Q: What does r2SCAN give for YbFr3F6 (R-3m, rhombohedral)?
A: The magnetization M is 0.10 μB per atom.

Task: estimate the r2SCAN result for W2AgSrO8 (P-1, triclinic).
Answer: magnetization M 0.00 μB per atom